DFT results

[HSE06] zincblende AlAs, substitutional Ge on the Al site, spin magnetic moments of 0 and 1 μB in charge states +1 and 0, respectively: transition level above valence band (+1/0) = 1.87 eV, transition level below conduction band (+1/0) = 0.22 eV